First-principles data

Task: estimate the harmonic transition-state theory on RPBE//rev-vdW-DF2 result for the reaction Ru(CH2CHCH2)2(cod)* → Ru(CH2CHCH2)2* + cod* on Ru(0001) (cod: 1,5-cyclooctadiene) (remark: it probably has a faster way to split; only an estimate, as no saddle converged; the reactant is unbound in this method, so this means little).
Answer: log10 of the forward rate coefficient in s⁻¹ at 200 °C -2.8, log10 of the forward rate coefficient in s⁻¹ at 300 °C 0.3 and log10 of the forward rate coefficient in s⁻¹ at 400 °C 2.4

Task: estimate the harmonic transition-state theory on rev-vdW-DF2 result for the C6* ring-to-chain transformation on the Al-terminated (110) surface of Al₃Ta (chain-C6: a chain of bare carbon atoms, ring-C6: a ring of bare carbon atoms) (remark: this method missed its lab check on barriers; the surface itself rearranges).
Answer: log10 of the forward rate coefficient in s⁻¹ at 200 °C 6.1, log10 of the forward rate coefficient in s⁻¹ at 300 °C 7.5, log10 of the forward rate coefficient in s⁻¹ at 400 °C 8.4 and 300 °C reverse rate constant, log10(k/s⁻¹) -1.4